Within HSE06 on r2SCAN geometries, ruthenium interstitial in amorphous TiO2 (charge 0, mean over cells) (remark: not checked against measurements; a learned potential made the glass; a saddle is unconfirmed) is found to have an Em for migration 10 Å away from the lowest-energy site of 2.25 eV.
magnesium interstitial in amorphous InGaZnO4 (charge +2, mean over cells) was studied in DD-PBE0 on r2SCAN geometries (remark: not checked against measurements; a learned potential made the glass), where its Em for migration 10 Å away from the lowest-energy site equals 2.37 eV.
Within PBEsol on r2SCAN geometries, an extra Mg atom in amorphous Al2SiO5 (charge +2, mean over cells) (remark: not checked against measurements; a learned potential made the glass; a lower path may be missing) is found to have an Em for migration 10 Å away from the lowest-energy site of 2.03 eV.
copper interstitial in amorphous Sc2O3 (charge 0, mean over cells) was studied in r2SCAN+rVV10 on r2SCAN geometries (remark: not checked against measurements; a learned potential made the glass; charge or spin leaves the guest in some cells), where its Em for migration 10 Å away from the lowest-energy site equals 1.33 eV.
Within HSE06 on r2SCAN geometries, potassium interstitial in amorphous ZrSiO4 (charge +1, mean over cells) (remark: not checked against measurements; a learned potential made the glass) is found to have an Em for migration 10 Å away from the lowest-energy site of 2.98 eV.
molybdenum interstitial in amorphous Al2O3 (charge +3, mean over cells) was studied in DFT (r2SCAN) (remark: not checked against measurements; a learned potential made the glass; a lower path may be missing), where its Em for migration 10 Å away from the lowest-energy site equals 4.84 eV.
Within PBEsol on r2SCAN geometries, an extra K atom in amorphous AlN (charge +1, mean over cells) (remark: not checked against measurements; a learned potential made the glass; a lower path may be missing) is found to have an Em for migration 10 Å away from the lowest-energy site of 4.19 eV.
Within r2SCAN+rVV10 on r2SCAN geometries, an interstitial Ir in fluorinated silica glass (SiOF) containing 7% F (charge 0, mean over cells) (remark: not checked against measurements; the glass is a bond-switching model) is found to have an Em for migration 10 Å away from the lowest-energy site of 2.09 eV.